* α-cristobalite SiO2(101) surface with 4.9 single silanol groups per nm², C atom (in C4H9Cl2HfO; bonded to O and 3 C) of the adsorbed product of the step O-HfCl3* + tBuOH → O-HfCl2(OtBu)* + HCl (earlier: HfCl4 binds at O-H and loses Cl as HCl), coverage 0.61 per nm²: r2SCAN ΔSCF on r2SCAN+rVV10 geometries (remark: not checked against measurements; the product may have lower forms) core-level C 1s binding-energy shift (relative to C bonded to O and 3 C in gaseous tBuOH) -0.16 eV, initial-state part of the C 1s shift (relative to C bonded to O and 3 C in gaseous tBuOH) 0.74 eV, final-state (screening) part of the C 1s shift (relative to C bonded to O and 3 C in gaseous tBuOH) -0.90 eV